We ran DFT-HSE06 on Ga substituting for Al near the interface of Al2O3 on Al0.25Ga0.75N(0001) (1.7 Å deep in a-Al2O3 on Ga-face Al0.25Ga0.75N (0001), interface 1, 5 O neighbours) (remark: one site in one model) and found that its total spin magnetic moment (q = -2) is 0.00 μB, its shortest bond length of the Ga atom, to O, charge state -2 is 1.964 Å and its IAO partial charge on Ga (charge state -2) is 0.57 e.
When interstitial O near the interface of amorphous HfO2 on amorphous In3GaZn2O8 (0.3 Å into the amorphous In3GaZn2O8 from interface 2, bonded to 1 Hf + 1 In + 1 O at charge 0, bonded to 2 Hf + 1 In at charge -2) is calculated with DFT-HSE06 (remark: one site in one model; its depth differs with its charge), the total spin magnetic moment (q = -1) is 1 μB, the shortest bond length of the O atom, to Hf, charge state -1 is 2.197 Å, the IAO partial charge on O (charge state -1) is -0.55 e and the maximum on-site spin moment from Hirshfeld partitioning, on O, charge state -1 is 0.64 μB.
When C_O + H near the interface of amorphous Al2O3 on amorphous InGaZn4O7 (depth in a-InGaZn4O7 = 1.9 Å, relative to interface 1) is calculated with DFT-HSE06 (remark: one site in one model; the passivant doesn't stay bonded at the defect; its depth differs with its charge), the total spin magnetic moment (q = +2) is 1 μB and the maximum on-site spin moment from Hirshfeld partitioning, on C, charge state +2 is 0.54 μB.
We ran RPBE-D3(0) on r2SCAN+rVV10 geometries on a single phosphorus atom on a pristine suspended single-layer 1H-MoS2 membrane (at the penetration transition state) and found that its net spin moment is 1 μB.
When a C dangling bond (backed by three C, a C on a Si site of the top layer) with added NH2 near the interface of SiO2 on the polar faces of 4H-SiC (model 4) (1.1 Å into the 4H-SiC from interface 1, the Si face, (0001), of 4H-SiC against SiO2) is calculated with DFT-HSE06 (remark: one site in one model; the defect moves or rebonds away from this site; a broken-symmetry spin state; its depth differs with its charge), the total spin magnetic moment (q = +2) is 0.00 μB and the maximum on-site spin moment from Hirshfeld partitioning, on C, charge state +2 is -0.21 μB.
We ran DFT-HSE06 on N_O + H near the interface of amorphous Al2O3 on amorphous InGa3Zn2O8 (depth in a-InGa3Zn2O8 = 0.2 Å, relative to interface 1) (remark: one site in one model; the passivant doesn't stay bonded at the defect; its depth differs with its charge) and found that its total spin magnetic moment (q = +6) is 0.00 μB.
We ran DFT-HSE06 on an O vacancy with added 2 H near the interface of HfO2 on Si(001) (6.5 Å into the amorphous HfO2 from interface 1, the upper (001) face of Si against HfO2) (remark: one site in one model; the passivant doesn't stay bonded at the defect; its depth differs with its charge) and found that its total spin magnetic moment (q = +3) is 1 μB and its maximum on-site spin moment from Hirshfeld partitioning, on Hf, charge state +3 is 0.26 μB.
When a single phosphorus atom on a pristine suspended single-layer 1H-WS2 membrane (at the penetration transition state) is calculated with r2SCAN+rVV10 (remark: the spin state depends on the k-mesh), the net spin moment is 1 μB.
When an interstitial O defect in the near-interface region of an amorphous Al2O3/bixbyite In2O3(001) stack (2.7 Å from interface 2 inside amorphous Al2O3, coordinated by 1 Al + 1 In + 1 O in the +2 charge state and by 2 Al + 2 In in the -2 state) is calculated with DFT-HSE06 (remark: one site in one model; the defect moves or rebonds away from this site; its depth differs with its charge), the total spin magnetic moment (q = -1) is 1 μB, the shortest bond length of the O atom, to Al, charge state -1 is 1.818 Å, the IAO partial charge on O (charge state -1) is -0.56 e and the maximum on-site spin moment from Hirshfeld partitioning, on O, charge state -1 is 0.66 μB.
When interstitial Cu near the interface of amorphous SiO2 on amorphous InGaZnO4 (0.2 Å into the amorphous InGaZnO4 from interface 2, bonded to 4 O at charge +3, bonded to 2 O at charge +1) is calculated with DFT-HSE06 (remark: one site in one model), the total spin magnetic moment (q = +2) is 1 μB, the shortest bond length of the Cu atom, to O, charge state +2 is 1.810 Å, the IAO partial charge on Cu (charge state +2) is 1.35 e and the maximum on-site spin moment from Hirshfeld partitioning, on Cu, charge state +2 is 0.75 μB.
We ran DFT-HSE06 on interstitial O near the interface of Al2O3 on 4H-SiC(0001) (5.0 Å into the 4H-SiC from interface 2, the C face, (000-1), of 4H-SiC against Al2O3, bonded to 1 C + 2 Si at charge +2, bonded to 3 Si at charge -2) (remark: one site in one model) and found that its total spin magnetic moment (q = -2) is 0.00 μB, its shortest bond length of the O atom, to Si, charge state -2 is 1.707 Å and its IAO partial charge on O (charge state -2) is -0.96 e.
When an F-decorated N dangling bond with two Si neighbours near the interface of Si3N4 on the polar surfaces of Al0.25Ga0.75N (1.8 Å into amorphous Si3N4 from interface 2 (N face, (000-1), of Al0.25Ga0.75N)) is calculated with DFT-HSE06 (remark: one site in one model), the total spin magnetic moment (q = 0) is 0.00 μB, the shortest bond length of the F atom, to N, charge state 0 is 1.440 Å and the IAO partial charge on F (charge state 0) is -0.22 e.
When near-interfacial V_O in an amorphous ZrO2/SiO2 bilayer, both layers amorphous (within a-ZrO2, 3.0 Å beyond interface 2, first shell of 4 Zr) is calculated with DFT-HSE06 (remark: one site in one model), the total spin magnetic moment (q = +1) is 1 μB, the shortest Zr–Zr internuclear distance across the vacancy with defect charge q = +1 is 3.31 Å and the maximum on-site spin moment from Hirshfeld partitioning, on Zr, charge state +1 is 0.41 μB.
When one H atom on free-standing monolayer 1H-MoS2 with O in place of one S of the upper face (where it lands from above) is calculated with rev-vdW-DF2 on r2SCAN+rVV10 geometries, the net spin moment is 1 μB.
We ran DFT-HSE06 on near-interface H interstitial in the o-HfO2(100)/a-SiO2 stack (at a depth of 4.0 Å inside orthorhombic HfO2 measured from interface 2, with 1 O bond(s) in the +1 charge state and 3 Hf bond(s) in the -1 charge state) (remark: one site in one model) and found that its total spin magnetic moment (q = +1) is 0.00 μB, its shortest bond length of the H atom, to O, charge state +1 is 0.966 Å and its IAO partial charge on H (charge state +1) is 0.36 e.
We ran DFT-HSE06 on As_Ga near the Al2O3/cation-terminated In0.5Ga0.5As(001) interface (IF 1, upper cation-terminated (001) In0.5Ga0.5As face against Al2O3, depth 0.6 Å in In0.5Ga0.5As, NN: 2 As, 2 O) (remark: one site in one model) and found that its total spin magnetic moment (q = +2) is 0.00 μB, its shortest bond length of the As atom, to O, charge state +2 is 1.705 Å and its IAO partial charge on As (charge state +2) is 1.19 e.
When Cl/1H-WSe2 (one Cl atom, free-standing monolayer, one top-side V_Se) (from-above landing site) is calculated with RPBE-D3(0) on r2SCAN+rVV10 geometries, the net spin moment is 1 μB.
We ran RPBE-D3(0) on r2SCAN+rVV10 geometries on a lone N atom on free-standing monolayer h-BN with one B vacancy whose 3 bordering atoms are exchanged for O (at the penetration transition state) (remark: the highest hop lies on one face, not in the crossing; the top is a crossing of two spin states, not a saddle; changing places with one of the sheet's atoms may be far easier) and found that its net spin moment is 1 μB, its largest absolute site moment pointing against the main moment, in its PAW sphere is 0.14 μB and its m_max in the PAW sphere is 0.86 μB.
When an O vacancy with added S near the interface of amorphous HfO2 on amorphous InGa3Zn2O8 (0.2 Å into the amorphous HfO2 from interface 1) is calculated with DFT-HSE06 (remark: one site in one model; the passivant doesn't stay bonded at the defect), the total spin magnetic moment (q = +5) is 1 μB, the shortest bond length of the S atom, to O, charge state +5 is 1.510 Å, the IAO partial charge on S (charge state +5) is 1.20 e and the maximum on-site spin moment from Hirshfeld partitioning, on S, charge state +5 is 0.53 μB.
When H interstitial near the Al2O3–Si(001) interface (upper (001) Si/Al2O3 face, interface 1, 3.7 Å into Si, bonded to 2 Si (charge +1) or 1 Si (charge -1)) is calculated with DFT-HSE06 (remark: one site in one model), the total spin magnetic moment (q = -1) is 0.00 μB, the shortest bond length of the H atom, to Si, charge state -1 is 1.697 Å and the IAO partial charge on H (charge state -1) is -0.23 e.
We ran DFT-HSE06 on N on O's site with added H near the interface of amorphous Al2O3 on amorphous In3GaZn2O8 (0.1 Å into the amorphous In3GaZn2O8 from interface 1) (remark: one site in one model; the passivant doesn't stay bonded at the defect) and found that its total spin magnetic moment (q = +3) is 1 μB and its maximum on-site spin moment from Hirshfeld partitioning, on N, charge state +3 is 0.62 μB.
When a Ga vacancy near the interface of HfO2 on GaAs(110) (3.3 Å into the GaAs from interface 2, the lower (110) face of GaAs against HfO2, at a site bonded to 4 As) is calculated with DFT-HSE06 (remark: one site in one model; a broken-symmetry spin state), the total spin magnetic moment (q = -1) is 0.00 μB, the shortest As–As internuclear distance across the vacancy with defect charge q = -1 is 3.42 Å and the maximum on-site spin moment from Hirshfeld partitioning, on As, charge state -1 is 0.52 μB.
When a Si dangling bond (backed by two Si and one O) with added O near the interface of SiO2 on Si0.75Ge0.25(001) strained to Si (depth in Si0.75Ge0.25 = 0.8 Å, relative to interface 2) is calculated with DFT-HSE06 (remark: one site in one model; the passivant also bonds to other atoms), the total spin magnetic moment (q = 0) is 1 μB, the shortest bond length of the O atom, to Si, charge state 0 is 1.671 Å, the IAO partial charge on O (charge state 0) is -0.89 e and the maximum on-site spin moment from Hirshfeld partitioning, on Si, charge state 0 is 0.36 μB.
When As_Se point defect in suspended monolayer 1T-HfSe2 is calculated with DFT-HSE06 (remark: such sites, shapes and spins missed their lab check), the net spin magnetic moment (q = +2) is 1 μB, the distance from As to the nearest Se atom, charge state q = +2 is 2.51 Å, the QB(As) at q = +2 is -0.41 e, the net spin magnetic moment (q = +1) is 0.0 μB, the distance from As to the nearest Se atom, charge state q = +1 is 2.56 Å and the QB(As) at q = +1 is -0.69 e.